Computed values

MnCr2AsO8 in Cmmm by r2SCAN+U → small-sphere absorption in water over the 400–700 nm range 4.4 μm²/μm³, small-sphere absorption in water over the 700–1350 nm range 4.7 μm²/μm³
MoMn₂PtN in P4/mmm by r²SCAN → small-sphere absorption in water over the 400–700 nm range 18 μm²/μm³, small-sphere absorption in water over the 700–1350 nm range 5.6 μm²/μm³
Mg₃PtGa₃Si₂ in P-62m by r²SCAN → small-sphere absorption in water over the 400–700 nm range 8.5 μm²/μm³, small-sphere absorption in water over the 700–1350 nm range 3.3 μm²/μm³
La₂ScIn in P4/mmm by r²SCAN → small-sphere absorption in water over the 400–700 nm range 18 μm²/μm³, small-sphere absorption in water over the 700–1350 nm range 3.9 μm²/μm³